Computed values

zinc-blende boron phosphide (space group F-43m) / r2SCAN + 3- and 4-phonon and isotope scattering (remark: not checked against measurements) / mean phonon scattering rate at 300 K (1.5 THz): 2.1 ns⁻¹ / mean phonon scattering rate at 300 K (2 THz): 4.1 ns⁻¹ / mean phonon scattering rate at 300 K (3 THz): 7.1 ns⁻¹ / mean phonon scattering rate at 300 K (4 THz): 6.6 ns⁻¹ / mean phonon scattering rate at 300 K (6 THz): 15 ns⁻¹ / mean phonon scattering rate at 300 K (8 THz): 37 ns⁻¹
Pd2B (space group Pnnm), r2SCAN structure, axes c < a < b / LAK / product ρλ of resistivity and mean free path (constant mean free path, along a): 13.1 ×10⁻¹⁶ Ω m² / product ρλ of resistivity and mean free path (constant mean free path, along b): 7.77 ×10⁻¹⁶ Ω m² / product ρλ of resistivity and mean free path (constant mean free path, along c): 23.3 ×10⁻¹⁶ Ω m² / product ρλ of resistivity and mean free path (constant mean free path, from the conductivity's mean over directions): 12.1 ×10⁻¹⁶ Ω m²
monoclinic HfO2(010) between W(110) electrodes, Hf atom (bonded to 6 O at 1.99 to 2.31 Å; 3.1 Å into the monoclinic HfO2(010) from the electrode's outer plane) in a stack / r2SCAN (remark: one small model of the interface) / Bader charge of Hf (ground state): 2.59 e / gain of electrons on the atom with a core hole (in the bands within about 1 eV of the Fermi level): 0.42
(Ge_Si + H) near the a-SiO2/a-InGaZnO4 interface (model 2), 2.5 Å into the amorphous SiO2 from interface 1 / HSE06 (remark: one site in one model; not checked against measurements) / passivation reaction energy (negative if exothermic) exchanging atoms with H2 molecules (Fermi level at mid-gap of amorphous InGaZnO4): -1.48 eV
gaseous SiMe3Et, name: ethyltrimethylsilane / PBE0-D3(BJ)//ωB97X-D3(BJ) (remark: not checked against measurements) / vertical ionization energy: 9.67 eV / adiabatic ionization energy: 8.63 eV
Ti5Si3 (space group P63/mcm), Ti-Si divacancy / r2SCAN (remark: not checked against measurements; uses lower magnetic states in which it wasn't relaxed) / binding energy (positive if they attract) (Si vacancy and Ti vacancy): 0.48 eV
otherwise H-covered 4H-SiC(000-1), reaction H(g) + CH3* → CH2* + H2(g) (abstraction by a radical) at a surface C atom, a neighbouring C bears H, 0.98 nm² cell / rev-vdW-DF2//r2SCAN+rVV10 (remark: r2SCAN+rVV10 missed its lab check on barriers) / activation barrier (from the adsorbed state): 0.03 eV / transition-state energy (relative to the separated reactants): -0.07 eV / reverse barrier (from the adsorbed products): 0.47 eV / overall barrier (largest rise from any state to a later one, desorption included): 0.06 eV
P_Se point defect in suspended monolayer 1T-SnSe2 / r2SCAN+rVV10 (remark: the same atoms are lower as another defect; such values missed their lab check) / transition level above valence band (+2/+1): -0.42 eV / transition level below conduction band (+2/+1): 1.53 eV / transition level relative to the vacuum level (+2/+1): -6.76 eV / transition level above valence band (+1/-1): 0.60 eV / transition level below conduction band (+1/-1): 0.51 eV / transition level relative to the vacuum level (+1/-1): -5.74 eV
Si(100)-(2×1):F with one F per dimer atom, etch step (*Si)SiF3 + H2O(g) → *SiH + SiF3(OH)(g) (H2O breaking the last Si-Si back bond; once the site has reacted with 2 F2), 1.18 nm² cell / HSE06-D3(BJ)//r2SCAN+rVV10 with a ωB97M-V cluster correction (remark: r2SCAN+rVV10 missed its lab check on barriers; a higher saddle may lie on the way; the saddle covers only a later part of the step) / activation barrier (from the adsorbed state): 0.65 eV / transition-state energy (relative to the separated reactants): 0.32 eV / overall barrier (largest rise from any state to a later one, desorption included): 0.65 eV
Os (space group P63/mmc), free-standing 1.08 nm thick (0001) film, 5 atomic layers / PBEsol on rescaled r2SCAN geometries / density of states at the Fermi level: 1.13 states/(eV atom)
(11-23)[1-100] STGB in hcp Re / RPBE (remark: the same calculation in r2SCAN missed its lab check) / grain boundary energy: 1.427 J/m²
isolated system of one neutral krypton atom and one neutral bismuth atom, lowest electronic state found, head-on collision, by centre-of-mass energy / scalar-relativistic ωB97M-V (remark: not checked against measurements; lacks spin-orbit coupling, which matters here) / distance of closest approach (at 1 eV): 2.798 Å / distance of closest approach (at 3 eV): 2.309 Å / distance of closest approach (at 10 eV): 1.919 Å / distance of closest approach (at 30 eV): 1.599 Å / distance of closest approach (at 100 eV): 1.262 Å